DFT results

When ZrN (zirconium nitride) (P6₃/mmc) is calculated with PBEsol, the formation energy from the elements is -1.56 eV per atom. In experiments on ZrN (Fm-3m), the formation enthalpy is -87 kcal/mol, or -1.89 eV/atom (298 K).